DFT results

Calculations on (2×1)-reconstructed Ge(100) with one H on every dimer atom after H→F exchange of 4.7 per nm² (1.28 nm² cell) with rev-vdW-DF2//r²SCAN+rVV10 (remark: r2SCAN+rVV10 missed its lab check on level shifts) yield a shift of the vacuum level from the unmodified surface, relative to the potential deep in the slab of 1.72 eV.

Calculations on HBr-modified α-Al2O3(1-102) (4.1 molecules/nm² adsorbed on the bare surface) (1.22 nm² cell) with rev-vdW-DF2//r²SCAN+rVV10 yield a shift of the vacuum level from the unmodified surface, relative to the potential deep in the slab of 1.72 eV.

Calculations on initially bare rutile GeO2(110), after replacing 8.4 O per nm² by S (1.07 nm² cell) with r²SCAN+rVV10 (remark: a rebuilt layer, which a real surface needn't reach; sensitive to the slab's thickness) yield a shift of the vacuum level from the unmodified surface, relative to the potential deep in the slab of 0.08 eV.

With r²SCAN+rVV10, we obtain for bare InP(110) following iodine adsorption, 10.9 × 10¹⁴ cm⁻² I added (1.47 nm² cell) (remark: a rebuilt layer, which a real surface needn't reach; this method missed its lab check on level shifts) a shift of the vacuum level from the unmodified surface, relative to the potential deep in the slab of 1.23 eV.